At the PBE+D3(BJ) level, S₄VW in P6̄m2, no. 187 (-1% uniaxial deformation along [11̄00]) shows a cell length a of 3.125 Å, a length of lattice vector c of 11.86 Å, a crystal density of 5.975 g/cm3, an average distance from each atom to its closest neighbor of 2.365 Å, a shortest S–neighbor distance in the first coordination shell of 2.334 Å and a distance from S to its farthest first-shell neighbor of 2.405 Å.
According to DFT (PBE), PtSiTi in F4̄3m, no. 216 has a cell length a of 5.897 Å, a crystal density of 8.781 g/cm3, an average distance from each atom to its closest neighbor of 2.553 Å, a shortest Pt–neighbor distance in the first coordination shell of 2.553 Å and a distance from Pt to its farthest first-shell neighbor of 2.553 Å.
According to DFT (PBEsol), Ga4AlP2As3 in R3m (-1.5% biaxial strain in the (0001) plane) has a cell length a of 3.885 Å, a length of lattice vector c of 48.63 Å, a crystal density of 4.646 g/cm3, an average distance from each atom to its closest neighbor of 2.380 Å, a shortest Ga–neighbor distance in the first coordination shell of 2.352 Å and a distance from Ga to its farthest first-shell neighbor of 2.450 Å.
According to PBE+U, F₇Na₄V in P1, no. 1 has a cell length a of 6.663 Å, a lattice constant b of 6.669 Å and a length of lattice vector c of 6.670 Å.